DFT results

When Br2ClK3 [No. 164] (P = 1.5 GPa) is calculated with r2SCAN+D4 (remark: without LO-TO splitting), the maximum zone-center phonon frequency (no LO-TO splitting) is 187 cm⁻¹.
When MgPb2Se4Sn [No. 10] (uniaxial [010] strain of +2.25%, laterally clamped) is calculated with GGA-PBEsol, the lowest zone-center optical phonon frequency (negative if imaginary) is 33.83 cm⁻¹.
We ran PET-MAD-S 1.6 (machine-learned potential) on AgGaSc [No. 187] and found that its arithmetic mean of the Voigt and Reuss shear moduli is 45.12 GPa, its E_VRH is 115.3 GPa, its elastic tensor component C11 is 183.5 GPa, its elastic tensor component C12 is 75.75 GPa, its elastic tensor component C13 is 43.30 GPa and its elastic tensor component C33 is 116.0 GPa.
We ran r²SCAN on AsBa2P3SrTl2 [No. 8] and found that its volume per atom is 29.3 Å3/atom.
When BaPb2SnTe4 [No. 123] is calculated with r2SCAN+rVV10, the hole effective mass m_h* harmonically averaged over directions is 0.209 m₀.
We ran r²SCAN on PdPt5 [No. 12] and found that its mean density of states in a window of roughly ±0.2 eV centred on E_F is 1.749 states/eV per atom.
When PdTiZn2 [No. 44] is calculated with HSE, the volume per atom is 14.7 Å3/atom.
When PdSe3Te3Ti2 [No. 146] (lattice parameters set to PdPt2Te3Se3 values) is calculated with r2SCAN+rVV10, the lowest zone-center optical phonon frequency (negative if imaginary) is 67.76 cm⁻¹.